Simulation summary

FeBr3 (R-3), sheet, 2 layers / HSE06 / largest spin moment on one atom 4.006 μB
orthorhombic YSc3AlN5 (yttrium scandium aluminum nitride) (Imm2) / PET-MAD-S 1.6 (machine-learned potential) / energy of formation -1.89 eV/atom
orthorhombic FeCoB (iron cobalt boride) (Ima2), (010)-oriented surface, 10.1 Å film / PET-OMat-S (machine-learned potential) / surface energy 3.22 J/m2
monoclinic TaMnGe4 (tantalum manganese germanide) (C2/m), (100)-oriented surface, 16.3 Å film / PBE / density of states within about 0.2 eV of the Fermi level 0.490 states/eV per atom / spin polarisation near the Fermi level 1.34 % / largest spin moment on one atom 1.637 μB
ZrSi (zirconium silicide), (010) surface slab, about 10 Å thick, with Pd for the outermost Zr / PBE / density of states within about 0.2 eV of the Fermi level 0.442 states/eV per atom
rhombohedral InGaAl2O6 (indium gallium aluminum oxide) (R3), Zn replacing In, 1 in 4 / PBEsol / lattice constant a 5.012 Å / lattice constant c 13.39 Å / mean distance from the doped site to its 6 nearest neighbours 2.124 Å / change in volume per atom -1.160 %
orthorhombic MgZnO2 (magnesium zinc oxide) (Pmn21), (100)-oriented surface, 9.9 Å film / PBE0@PBE / theoretical band gap 4.55 eV; vs expt.: Mg0.5Zn0.5O (alloy): band gap = 4.5 eV (film)
tetragonal CuSe (copper selenide) (P4/nmm), free-standing 2D crystal, 1 layer / PBE+D3(BJ) / density of states within about 0.2 eV of the Fermi level 0.595 states/eV per atom
ZrTiSi2 (zirconium titanium silicide), (100) surface slab, about 7 Å thick (on the ordered crystal's own axes), with Co for the outermost Ti / RPBE (remark: doubtful: the average over energy may be far from the value at the Fermi level itself, and can even change the other way) / density of states within about 0.2 eV of the Fermi level 0.592 states/eV per atom
Cd2SSe (P3m1), (11-20) surface, 8.6 Å film / HSE06+D3(BJ) / theoretical smallest direct gap 2.616 eV
tetragonal LiAuO (lithium gold oxide) (I4/mmm), (100)-oriented surface, 9.2 Å film / PET-OMat-S (machine-learned potential) / surface energy 1.66 J/m2
Cs4PdPtC4 (P-3m1), Ag substituting for Pd, 1 in 4 / LDA / theoretical widest gap near the Fermi level 1.234 eV / theoretical gap between filled and empty levels 0.000 eV